compound	symmetry	system	lab value	functional	remark	computed bandgap [eV]
YNiGa2	R-3m	-	-	HSE06	-	0.00
InGaBSb3	Cm	-	-	HSE06	doubtful	0.33
AgCuAl2	I4/mmm	-	-	HSE06	-	0.00
BaZnCu	P-6m2	-	-	LDA	-	0.00
CaH2	P42/mnm	-	-	WC	-	2.71
Ca3CuAl3Si2	P-62m	-	-	HSE06	-	0.00
RbLi2TeF	P4/mmm	-	-	PBEsol	-	1.43
Pd8TeS	P-4	-2.4% biaxial strain in the (001) plane	-	HSE12s	-	0.00
Au2Pd2SnSb	R3m	on the lattice of Au2In2SnSb	-	r²SCAN	-	0.00
SnSe2	I4/mmm	-	SnSe2 (P-3m1): band gap = 1.0 eV	rVV10	-	0.00
GaAlS2Se	Cm	-0.5% biaxial strain in the (100) plane	-	HSE12	-	3.35
RbCa2Cl5	Immm	at 6 GPa	-	SCAN+rVV10	-	4.78
BaIn2P2	P63/mmc	-	-	DD-RSH-CAM+SOC	-	0.64
TaSnSe4	P2/m	-	-	rVV10	-	0.00
BaAuP	P63/mmc	-	-	LDA	-	0.00
CsGaSe2	C2/c	-	-	r²SCAN	-	2.96